r2SCAN+rVV10 gives the reaction O-H* + MoCp2H2 → O-MoH2(C5H5)* + CpH (with that O pulled off the surface; MoCp2H2 = bis(cyclopentadienyl)dihydridomolybdenum) on Cu₂O(100) with 5.6 bridging OH/nm² (model of native copper oxide) (slab cell with a surface area of 1.43 nm²) (remark: not checked against measurements; other bonds change too) a reaction energy (from the separated reactants to the adsorbed products) of -0.12 eV, a reaction energy (from the separated reactants to the separated products) of 0.08 eV and a desorption energy of the gaseous product of 0.20 eV.
r2SCAN gives cation-deficient wurtzite Al₀.₇₅Sc₀.₂₅N with 2.08% of cation sites vacant to compensate Hf on 6.25% of cation sites ((0001) film, equibiaxial strain -3%, one SQS realization, cell contents Al₃₂Sc₁₂Hf₃N₄₈) (remark: the same calculation in r2SCAN+rVV10 missed its lab check) an optical permittivity perpendicular to c of 4.95 and an optical permittivity along c of 5.21.
RPBE//r2SCAN+rVV10 predicts that the reaction H(g) → H(surface) on initially bare TiN(100), after adsorbing 5.6 H per nm² (0.71 nm² cell) (remark: not checked against measurements; a rebuilt layer, which a real surface needn't reach) has a mean reaction energy (from zero up to this coverage) of -2.07 eV.
B2GP-PLYP-D3(BJ)//ωB97X-D3(BJ) predicts that the Cl⁻ + Au(PF₃)⁺ ion-pair channel of gas-phase AuCl(PF₃) under electron impact (remark: not checked against measurements) has a thermochemical threshold energy at 0 K of 8.24 eV.
transition-state theory on ωB97M(2)//PBE0-D3(BJ) predicts that the gas-phase reaction S(OtBu)2 → S(OH)(OtBu) + Me2C=CH2 (remark: not checked against measurements) has a log10 of the high-pressure rate constant in s⁻¹ (200 °C) of -10.5, a log10 of the high-pressure rate constant in s⁻¹ (300 °C) of -6.2 and a log10 of the high-pressure rate constant in s⁻¹ (400 °C) of -3.1.
r2SCAN+rVV10 gives the etch step Br2(g) → Br (on 1 Ga) + Br (on 1 N) (Br2 breaking its Br-Br bond) on bare GaN(10-10) (0.99 nm² cell) a Br-Br distance at the transition state (a bond that the reaction breaks) of 2.53 Å.
HSE06 predicts that Hf on Al's site in Al7BN8 in Cm (an ordered alloy, on the 4b site with 4 N neighbours at a mean 1.90 Å) (remark: a lower state may be missing; spin-orbit coupling matters here, and is left out; less sure for a partly filled d or f shell; the host's gap may be too narrow; this method missed its lab check) has a transition level above valence band (+1/0) of 3.74 eV, a transition level below conduction band (+1/0) of 1.32 eV, a transition level above valence band (0/-1) of 4.08 eV and a transition level below conduction band (0/-1) of 0.97 eV.
r2SCAN gives an O atom (bonded to 1 Ga and 2 Zn; 3.44 Å from the defect) at an O vacancy (charge +2; the missing O was bonded to 1 In, 1 Ga and 1 Zn; nearest metals Ga at 2.1 Å, In at 2.4 Å, Zn at 2.4 Å, Zn at 2.8 Å and In at 3.2 Å) in amorphous InGaZnO4 of low density (5.24 g/cm³) (remark: not checked against measurements; a learned potential made the glass; without the cell's charged background, about 0.2 eV higher per unit of positive charge; with the core hole its sign may differ) an initial-state O 1s binding-energy shift (relative to its element's mean in the defect-free film) of -0.31 eV and an initial-state O 1s binding-energy shift (relative to the same atom without the defect) of -0.14 eV.
PBEsol ΔSCF on r2SCAN+rVV10 geometries gives an F atom (bonded to C; one of 2 alike) of intact adsorbed CF2 on CoSi₂(111) (bare, Si-Co-Si termination) (adsorbed at a surface density of 0.91 × 10¹⁴ per cm²) (remark: its lab check passed, but had no case like this; at best metastable, as a reacted form is lower) a core-level F 1s binding energy (from the Fermi level, calibrated to one measured line) of 685.74 eV.
HSE06 gives the zirconium aluminum carbide Zr₃Al₄C₆ in R3̄m (after r2SCAN structural relaxation) a ballistic conductance per area (across the (0001) plane) of 0.0678 ×10¹⁵ S/m², a ballistic conductance per area (across the (10-10) plane) of 0.218 ×10¹⁵ S/m², a ballistic conductance per area (across the (11-20) plane) of 0.221 ×10¹⁵ S/m² and a ballistic conductance per area (across the (10-11) plane) of 0.217 ×10¹⁵ S/m².
HSE06 gives a Sb atom occupying a Te lattice site (Sb_{Te}) in cubic ZnTe a distance from the Sb atom to its nearest neighbour, Zn (charge 0) of 2.56 Å and a displacement of the Sb atom from the lattice site (charge 0) of 0.05 Å.
dielectric-dependent range-separated hybrid r2SCAN predicts that Re_W in free-standing monolayer WSi₂N₄ (remark: depends on the cell's size; such values missed their lab check) has a transition level above valence band (+1/0) of 2.27 eV, a transition level below conduction band (+1/0) of 0.99 eV, a transition level relative to the vacuum level (+1/0) of -3.52 eV, a transition level above valence band (0/-1) of 3.09 eV, a transition level below conduction band (0/-1) of 0.17 eV and a transition level relative to the vacuum level (0/-1) of -2.71 eV.
transition-state theory on ωB97M-V//r2SCAN+rVV10 gives the reaction N-H* + Ru(EtCp)(NC4H4) → N-Ru(EtCp)* + pyrrole (Ru(EtCp)(NC4H4) = (ethylcyclopentadienyl)(pyrrolyl)ruthenium) at a full inhibitor layer of acetic acid (bound by AcOH + NH2* → C2H3O2* + NH3; 4.3 per nm²) on NH₂/NH-terminated amorphous Si₃N₄ (4.3 NH₂/nm², 4.3 NH/nm²) (1.16 nm² supercell, gas pressure 10 Pa) (remark: not checked against measurements; its edge-sharing tetrahedra may be unusually reactive; one patch of a glass that a learned potential made; the slab has a lower form; with estimated vibrations) a log10 of the net rate per site in s⁻¹, ignoring competing reactions (150 °C) of -20.4, a log10 of the net rate per site in s⁻¹, ignoring competing reactions (250 °C) of -16.1 and a log10 of the net rate per site in s⁻¹, ignoring competing reactions (350 °C) of -13.7.
HSE06-D3(BJ)//r2SCAN+rVV10 predicts that the reaction O-H* + RuCpEt(CO)2 → O-RuEt(CO)2* + CpH (RuCpEt(CO)2 = dicarbonyl(cyclopentadienyl)(ethyl)ruthenium) on m-ZrO₂(1̄11) hydroxylated with 4.5 bridging OH nm⁻² (slab cell with a surface area of 1.33 nm²) (remark: not checked against measurements) has a reaction energy (from the separated reactants to the adsorbed products) of 0.10 eV, a reaction energy (from the separated reactants to the separated products) of 1.11 eV, a reaction energy (from the separated reactants to the separated products, with the surface annealed) of 0.50 eV and a desorption energy of the gaseous product of 1.01 eV.
scalar-relativistic r2SCAN gives a single gas-phase pair of neutral Li and Sr atoms (state: lowest found, ratio: interaction energy / unscreened nuclear repulsion energy) (remark: not checked against measurements) a screening function (2.4 Å apart) of 0.00112, a screening function (2.6 Å apart) of 0.000689, a screening function (2.8 Å apart) of 0.000151 and a screening function (3 Å apart) of -0.000327.
rev-vdW-DF2 predicts that the band of the antisymmetric C-H stretch of CH3 bonded to N (the higher in wavenumber of 2 such; 2 modes per cell) at the reacting site after the step O-H* + SiMe2(NMe2)2 → O-SiMe2(NMe2)* + HNMe2 on α-cristobalite SiO₂(101) surface with 4.9 single silanol groups per nm² (A_cell = 1.6 nm²) (remark: not checked against measurements; the product may have lower forms) has an infrared intensity (per cell, field normal to the surface) of 0.8 km/mol.
transition-state theory on PBEsol predicts that a single Rh adatom at an Mg-substituted B-type step of Rh(111), with every second edge atom replaced by Mg (remark: the same calculation in r2SCAN+rVV10 missed its lab check on barriers; the adatom is metastable, as it's lower once it enters or rearranges the surface; the added element's arrangement is assumed) has a rate per path of descending the step by a hop (25 °C) of 1.6e-11 s⁻¹, a rate per path of descending the step by a hop (100 °C) of 7.6e-07 s⁻¹, a rate per path of descending the step by a hop (250 °C) of 0.16 s⁻¹ and a rate per path of descending the step by a hop (400 °C) of 140 s⁻¹.
rev-vdW-DF2 predicts that H adatom overlayer on Si-terminated TiSi₂(111) (C54 phase) (lateral cell area: 1.36 nm²) (remark: the surface itself rearranges) has a work function (13.2 per nm²) of 4.65 eV, a mean Bader charge per adsorbate (13.2 per nm²) of -0.64 e, a work function (13.9 per nm²) of 4.65 eV, a mean Bader charge per adsorbate (13.9 per nm²) of -0.63 e, a work function (17.6 per nm²) of 4.68 eV and a mean Bader charge per adsorbate (17.6 per nm²) of -0.61 e.
r2SCAN gives an Ag atom occupying a Ta lattice site (Ag_{Ta}) in tantalum nitride TaN in P6̄m2 (rich limits from the elemental reference phases or the onset of spontaneous vacancy formation, neglecting secondary compound phases) (remark: not checked against measurements) a solution energy (Ta-rich, Ag from bulk Ag) of 5.36 eV and a solution energy (N-rich, Ag from bulk Ag) of 2.70 eV.
r2SCAN+rVV10 predicts that a C atom (bonded to H and 2 O) of intact adsorbed HCOOH on pristine Ru(0001) (adsorbed at a surface density of 0.99 × 10¹⁴ per cm²) (remark: at best metastable, as a reacted form is lower) has a bond length C-H of 1.09 Å, a shortest bond length C-O of 1.23 Å, a longest bond length C-O of 1.30 Å and a height above the adsorbate-free surface's top heavy atom of 3.1 Å.
RPBE predicts that a Si dangling bond (backed by three Si, a centre of the Pb family) near the interface of Si2N2O on Si(001) (0.8 Å into the Si from interface 1, total charge 0, reaction: Si• + H2 → Si-H + H) (remark: one path at one site in one model; the released atom ends up bonded, not free; an end point may not be fully relaxed; the path dips below its start; the same calculation in HSE06 missed its lab check) has an energy of the initial state relative to the neutral dangling bond alone and H2 in the gas of 0.80 eV.
PBEsol predicts that Co at the coincidence interface of Ru(0001) with bcc Ta(110) (one solute atom per 0.76 nm², matched at 6:5 surface cells, rotated by 19.5°, Ta strained by 0.2% and -1.8%) (remark: the same calculation in r2SCAN missed its lab check; an idealized interface, with no sites tried inside the Ta; the conductor would break within itself first) has a Rice-Wang change in the work of separation per solute atom (negative if embrittling) (solute on the Ru fracture surface) of 0.05 eV.
transition-state theory on r2SCAN+rVV10 (no better than guessing on published processes) gives the initial uptake of Mo(C6H6)2 after the inhibitor (dimethylamino)trimethylsilane (100 Pa; a layer with a one-molecule gap in each cell wherever it stays) on bare TiN(100) surface versus an amorphous SiO₂ surface with 4.1 OH per nm² (under 10 Pa of precursor) (remark: this method missed its lab check on sticking probabilities; first steps on ideal surfaces, not a film's selectivity; one patch of a glass that a learned potential made; the slab has a lower form; this approach missed its lab check on selectivity; uptake on SiO2 is rough) a log10 of the uptake rate on TiN(100) over that on SiO2 (150 °C) of 14.7 and a log10 of the uptake rate on TiN(100) over that on SiO2 (250 °C) of 12.8.
transition-state theory on rev-vdW-DF2//r2SCAN+rVV10 gives tetrakis(dimethylamido)hafnium adsorbed on a full inhibitor layer of ethanol (bound by EtOH → C2H5O* + ½ H2; 6.7 per nm²) on bare W(110) surface (1.48 nm² supercell, gas pressure 10 Pa) (remark: not checked against measurements; with estimated vibrations) a log10 of the equilibrium fractional coverage by the intact molecule, ignoring reactions (250 °C) of -10.2.